At the HSE level, KRbBi2S4 (C2, no. 5) shows a theoretical smallest direct gap of 2.597 eV.

According to r²SCAN, InGaAlSb3 (Cm) has an E_form of -0.24 eV per atom.